DFT results

HISS predicts that Cd$_3$Zn$_2$Se$_4$Te [Cm, No. 8] (at 2 GPa) has a calculated minimum direct band gap of 2.012 eV.

HSE06 hybrid DFT gives MgCd$_3$SeTe$_3$ [Pm, No. 6] a calculated E$_{gap}$ of 1.51 eV.

HSE06 hybrid DFT predicts that CdZn$_4$S$_3$Se$_2$ [R3m, No. 160] has an electron effective mass of 0.17 m0.

r2SCAN meta-GGA predicts that SrZnOTe [P63mc] (+1.5% biaxial strain in the (10-10) plane) has a minimum optical phonon frequency ω$_{min}$ at the Γ point (imaginary modes negative) of 37.40 cm^-1, an average high-frequency dielectric constant of 5.421 and a directionally averaged long-wavelength refractive index of 2.328.